- yttrium uranium oxide Y$_6$UO$_{12}$ (space group #148), neutral lithium in an interstitial position, calculated in a cell of 38 atoms: hybrid DFT (HSE06) calculated widest gap near the Fermi level 1.786 eV, calculated gap between filled and empty levels 1.251 eV, net spin moment of the cell 1 μB, largest spin moment on one atom 0.537 μB
- InGa$_6$P$_5$As$_2$ (space group #160): hybrid DFT (HSE06) calculated widest gap near the Fermi level 1.258 eV, calculated gap between filled and empty levels 1.258 eV
- orthorhombic perovskite potassium niobate: DFT-PBEsol calculated widest gap near the Fermi level 1.915 eV, calculated gap between filled and empty levels 1.915 eV
- In$_4$Al$_4$P$_3$As$_5$ (space group #8): RS-DDH calculated widest gap near the Fermi level 1.456 eV, calculated gap between filled and empty levels 1.456 eV
- ScBiSb$_2$Te$_6$ (space group #8): HLE17 calculated widest gap near the Fermi level 0.830 eV, calculated gap between filled and empty levels 0.830 eV
- scandium carbide Sc$_4$C$_3$ (space group #220), substitutional iron impurity at the scandium site, sublattice concentration 1/16: hybrid DFT (HSE06) (remark: doubtful: the moment doesn't fit the electron count, so bands are partly filled on this k-mesh) calculated widest gap near the Fermi level 0.419 eV, calculated gap between filled and empty levels 0.000 eV, net spin moment of the cell 3.25 μB, largest spin moment on one atom 2.795 μB
- Cu3PS4 (space group Pmn21): DSH calculated widest gap near the Fermi level 2.554 eV, calculated gap between filled and empty levels 2.554 eV
- scandium indium aluminum nitride ScInAl$_2$N$_4$ (space group #25), neutral indium-site vacancy, calculated in a cell of 32 atoms: hybrid DFT (HSE06) (remark: doubtful: the moment doesn't fit the electron count, so bands are partly filled on this k-mesh) calculated widest gap near the Fermi level 1.935 eV, calculated gap between filled and empty levels 0.000 eV, net spin moment of the cell 2.242 μB, largest spin moment on one atom 0.230 μB
- CaIrO3-type sodium zinc fluoride, neutral fluorine-site vacancy (site 2 of 2), calculated in a cell of 30 atoms: DFT-PBEsol calculated widest gap near the Fermi level 2.751 eV, calculated gap between filled and empty levels 0.000 eV
- NaCl-type barium oxide: hybrid DFT (HSE06) calculated widest gap near the Fermi level 3.298 eV, calculated gap between filled and empty levels 3.298 eV [observed: band gap 4.0 eV (rocksalt)]
- strontium aluminum niobate (Sr$_2$AlNbO$_6$) (space group #225), substitutional platinum impurity at the niobium site, sublattice concentration 1/4: hybrid DFT (HSE06) calculated widest gap near the Fermi level 2.981 eV, calculated gap between filled and empty levels 0.857 eV, net spin moment of the cell 1 μB, largest spin moment on one atom 0.445 μB
- In$_3$GaSe$_2$S$_2$ (space group #8), substitutional iodine impurity at the selenium site (next to 1 Ga and 2 In), sublattice concentration 1/6: r2SCAN+D3(BJ) calculated widest gap near the Fermi level 1.132 eV, calculated gap between filled and empty levels 0.000 eV
- Cd$_7$S$_6$Se (space group #1), substitutional zinc impurity at the cadmium site (site 4 of 7), sublattice concentration 1/14: DFT-PBEsol calculated widest gap near the Fermi level 0.888 eV, calculated gap between filled and empty levels 0.888 eV
- Ba2PI (space group R-3m), neutral P-on-I antisite, 28-atom cell: HSE12 calculated widest gap near the Fermi level 1.514 eV, net spin moment of the cell 2 μB, largest spin moment on one atom 0.560 μB
- CoTeBr (space group #12): DD-RSH-CAM calculated widest gap near the Fermi level 1.489 eV, calculated gap between filled and empty levels 1.489 eV
- Zn$_3$Se$_2$Te (space group #119), substitutional bismuth impurity at the selenium site, sublattice concentration 1/10: PBE0 (remark: doubtful) calculated widest gap near the Fermi level 0.989 eV